Calculations on rhombohedral Au3 K1 P2 Rb2 in No. 166 with r2SCAN+rVV10 yield a mean atomic volume of 27.9 Å^3/atom.
With GGA-PBE, we obtain for monoclinic Bi1 Se3 Y1 in No. 10 a mean atomic volume of 31.9 Å^3/atom.
Calculations on trigonal Ca1 Pb1 Zn1 in No. 156 with r²SCAN yield a mean atomic volume of 25.6 Å^3/atom.
With r²SCAN, we obtain for CsCu2I2Br in Cmcm a mean atomic volume of 34.0 Å^3/atom.
With r²SCAN, we obtain for orthorhombic Cd2 Ce1 Ir1 in No. 63 a mean atomic volume of 21.8 Å^3/atom.
Calculations on orthorhombic As4 Ba2 Li2 Zn1 in No. 72 with r2SCAN+rVV10 yield a mean atomic volume of 23.5 Å^3/atom.
Calculations on orthorhombic Ge1 Pd2 Y1 in No. 62 with r²SCAN yield a mean atomic volume of 18.2 Å^3/atom.
With r2SCAN+D3, we obtain for LaSb3F12 in Cm a mean atomic volume of 14.5 Å^3/atom.
With r²SCAN, we obtain for tetragonal Fe1 Si3 U4 in No. 140 a mean atomic volume of 18.7 Å^3/atom.
Calculations on tetragonal La2 Sn1 Te3 in No. 115 with r²SCAN yield a mean atomic volume of 32.2 Å^3/atom.
With r2SCAN+rVV10, we obtain for Ag3CuF6 in R-3 a mean atomic volume of 12.9 Å^3/atom.
Calculations on YPdSb2 in P4/nmm (no spin) with r²SCAN yield a mean atomic volume of 23.5 Å^3/atom.
Calculations on monoclinic I2 O1 Sn2 in No. 12 with r2SCAN+rVV10 yield a mean atomic volume of 35.9 Å^3/atom.
Calculations on triclinic Ag3 Hg1 O4 V1 in No. 1 with r²SCAN yield a mean atomic volume of 15.4 Å^3/atom.
Calculations on monoclinic H2 Mg1 O4 in No. 14 with r²SCAN yield a mean atomic volume of 7.8 Å^3/atom.
Calculations on rhombohedral Mn3 O8 in No. 166 with r2SCAN+U yield a mean atomic volume of 11.0 Å^3/atom.